First-principles data

Within DFT (r2SCAN), V2B3 (Cmcm) is found to have a phonon-limited resistivity at 300 K along the most conductive direction (r2SCAN) of 10.66 micro-ohm cm, a r2SCAN electrical resistivity anisotropy ratio (max/min) of 1.57, a phonon-limited resistivity at 77 K from the Ziman formula (r2SCAN) of 0.48 micro-ohm cm, a relative temperature coefficient of the electron-phonon resistivity, d(ln ρ)/dT, at 300 K of 0.489 % per K, a Drude mean free time of electrons at 300 K from the r2SCAN functional of 17.8 fs and an unscreened plasma frequency ωp from the r²SCAN functional of 4.60 eV.
SrCu9Al4 (I4/mcm) was studied in DFT (r2SCAN), where its phonon-limited resistivity at 300 K along the most conductive direction (r2SCAN) equals 14.36 micro-ohm cm, its r2SCAN electrical resistivity anisotropy ratio (max/min) equals 1.79, its phonon-limited resistivity at 77 K from the Ziman formula (r2SCAN) equals 2.97 micro-ohm cm, its temperature coefficient of the phonon-limited resistivity at 300 K in r2SCAN equals 0.370 % per K, its Drude mean free time of electrons at 300 K from the r2SCAN functional equals 12.0 fs and its unscreened plasma frequency ωp from the r²SCAN functional equals 4.48 eV.
ScC (Pmmn) was studied in DFT (r2SCAN), where its phonon-limited resistivity at 300 K along the most conductive direction (r2SCAN) equals 51.16 micro-ohm cm, its r2SCAN electrical resistivity anisotropy ratio (max/min) equals 4.21, its phonon-limited resistivity at 77 K from the Ziman formula (r2SCAN) equals 5.26 micro-ohm cm, its temperature coefficient of the phonon-limited resistivity at 300 K in r2SCAN equals 0.457 % per K, its Drude mean free time of electrons at 300 K from the r2SCAN functional equals 8.5 fs and its unscreened plasma frequency ωp from the r²SCAN functional equals 2.66 eV.
Within DFT (r2SCAN), LaNb2B6 (Immm) is found to have a phonon-limited resistivity at 300 K along the most conductive direction (r2SCAN) of 20.29 micro-ohm cm, a r2SCAN electrical resistivity anisotropy ratio (max/min) of 1.59, a ρph(77 K) from Ziman's resistivity formula of 1.96 micro-ohm cm, a temperature coefficient of the phonon-limited resistivity at 300 K in r2SCAN of 0.466 % per K, a Drude mean free time of electrons at 300 K from the r2SCAN functional of 9.7 fs and an unscreened plasma frequency ωp from the r²SCAN functional of 4.55 eV.
Hf2B2C (R-3m) was studied in DFT (r2SCAN), where its phonon-limited resistivity at 300 K along the most conductive direction (r2SCAN) equals 6.93 micro-ohm cm, its r2SCAN electrical resistivity anisotropy ratio (max/min) equals 1.11, its phonon-limited resistivity at 77 K from the Ziman formula (r2SCAN) equals 0.57 micro-ohm cm, its relative temperature coefficient of the electron-phonon resistivity, d(ln ρ)/dT, at 300 K equals 0.513 % per K, its Drude mean free time of electrons at 300 K from the r2SCAN functional equals 34.3 fs and its unscreened plasma frequency ωp from the r²SCAN functional equals 4.38 eV.
TaNbMo2C2N2 (Pmm2) was studied in DFT (r2SCAN), where its phonon-limited resistivity at 300 K along the most conductive direction (r2SCAN) equals 17.06 micro-ohm cm.
ErHgSn (P6_3/mmc) was studied in DFT (r2SCAN), where its phonon-limited resistivity at 300 K along the most conductive direction (r2SCAN) equals 57.63 micro-ohm cm, its r2SCAN electrical resistivity anisotropy ratio (max/min) equals 1.36, its phonon-limited resistivity at 77 K from the Ziman formula (r2SCAN) equals 13.77 micro-ohm cm, its temperature coefficient of the phonon-limited resistivity at 300 K in r2SCAN equals 0.342 % per K, its electron momentum relaxation time at 300 K (Drude model) equals 28.2 fs and its unscreened plasma frequency ωp from the r²SCAN functional equals 1.66 eV.
Within DFT (r2SCAN), Ta3WN4 (P-6m2) is found to have a phonon-limited resistivity at 300 K along the most conductive direction (r2SCAN) of 27.71 micro-ohm cm, a r2SCAN electrical resistivity anisotropy ratio (max/min) of 1.06, a phonon-limited resistivity at 77 K from the Ziman formula (r2SCAN) of 2.35 micro-ohm cm, a temperature coefficient of the phonon-limited resistivity at 300 K in r2SCAN of 0.453 % per K, a Drude mean free time of electrons at 300 K from the r2SCAN functional of 9.1 fs and an unscreened plasma frequency ωp from the r²SCAN functional of 4.36 eV.